Calculated properties

Within DFT (r2SCAN), RbTbS2 [R-3m] (remark: 4f moments left out) is found to have a net moment of 0.0 μB/atom.
IrZnAl<sub>2</sub> [Fm-3m] was studied in r2SCAN+rVV10, where its energy of formation equals -0.5 eV/atom.
Within DFT (r2SCAN), Re<sub>3</sub>TcC<sub>2</sub> [P-3m1] is found to have a bulk modulus of 409 GPa.
A neutral calcium monovacancy (VCa) in Sr<sub>4</sub>CaSi<sub>2</sub>Sb [I4/mcm] was studied in DFT (r2SCAN), where its change of the net moment by a vacancy equals -1.83 μB.
Tl<sub>2</sub>Ta<sub>3</sub>HS<sub>6</sub> [P6<sub>3</sub>/mcm] was studied in DFT (r2SCAN), where its shear modulus equals 27 GPa and its Young's modulus equals 70 GPa.
Li<sub>13</sub>GaNb<sub>14</sub>O<sub>28</sub> [P-3] was studied in DFT (r2SCAN), where its volume equals 10 Å³/atom.
Within hybrid DFT (HSE06), delafossite AgRhO2 [R-3m] is found to have a volume of 13 Å³/atom.
BiAsTe3 [C2/m] was studied in r2SCAN+rVV10, where its energy of formation equals -0.1 eV/atom.
YTc<sub>4</sub>Ge<sub>2</sub>(110) [P4<sub>2</sub>/mnm] was studied in the study of adsorption in BEEF-vdW (on RPBE's structures), where its spread of the adsorption energy of N over BEEF-vdW's ensemble equals 0.25 eV.
The (110) surface of CaNiSi2 [Cmcm] (no spin) was studied in DFT-PBEsol, where its surface energy equals 1.2 J/m2.
SrBi<sub>2</sub>O<sub>4</sub> [I4/mmm] was studied in r2SCAN+rVV10, where its net moment equals 0.0 μB/atom.
Ca13Bi3Se4I9 [R3] was studied in DFT (r2SCAN), where its shear modulus equals 16 GPa and its Young's modulus equals 40 GPa.
Within DFT (r2SCAN), CsCuWTe4 [I-4] is found to have a density of 5.89 g/cm³, an energy above competing phases of 22 meV/atom and a cohesive energy of 3.48 eV/atom.
Ti<sub>7</sub>TaO<sub>16</sub> [P-42m] was studied in DFT (r2SCAN), where its net moment equals 0.0 μB/atom.
Within DFT (r2SCAN), Ag<sub>15</sub>Cd<sub>4</sub>O<sub>20</sub> [R3] is found to have a computed band gap of 0.0 eV.
ordered Hf<sub>0.5</sub>Zr<sub>0.5</sub>Br<sub>4</sub> [P2] was studied in DFT (r2SCAN), where its energy of formation equals -1.6 eV/atom.
PbSc<sub>11</sub>Ga<sub>4</sub>O<sub>24</sub> [P1] was studied in hybrid DFT (HSE06), where its volume equals 12 Å³/atom.
MgBe<sub>3</sub>SiN<sub>4</sub>(001) [P2<sub>1</sub>/m] was studied in DFT (r2SCAN), where its surface energy equals 1.0 J/m2.
Within DFT (r2SCAN), Cs<sub>3</sub>Ti<sub>8</sub>O<sub>8</sub>N<sub>4</sub> [P-3m1] is found to have an energy of formation of -2.5 eV/atom.
La<sub>2</sub>AlRhO<sub>6</sub> [R-3] was studied in DFT (r2SCAN), where its net moment equals 0.0 μB/atom.
Mg7Pt23Au4 [Cmmm] was studied in DFT (r2SCAN), where its bulk modulus equals 199 GPa.
Within r2SCAN+rVV10, Hf<sub>2</sub>Ta<sub>5</sub>Ge<sub>2</sub>C<sub>6</sub> [P-3m1] is found to have a mean surface energy of the equilibrium shape of 1.72 J/m², a share of the equilibrium shape on its main form of face of 51 %, a flatness of the equilibrium shape of 2.19, an elongation of the equilibrium shape of 1, a sphericity of the equilibrium shape of 0.78 and a formation energy of a 5 nm particle of -0.522 eV per atom.
Within DFT (r2SCAN), V2P [Pnma] is found to have a shear modulus of 116 GPa and a Young's modulus of 295 GPa.
Within DFT (r2SCAN), Ca5LaCu16Al7 [P4/mmm] is found to have a shear modulus of 43 GPa and a Young's modulus of 110 GPa.